Computed values

Crystal & Symmetry & Functional & Remark & Mixing enthalpy with respect to Amm2 RbKAu₂S₂ and Amm2 RbKAu₂Se₂ [meV atom⁻¹] \\
\hline
Rb₂K₂Au₄SeS₃ & Imm2 & LDA & doubtful: it includes the strain energy of another functional's geometry & 2.850 \\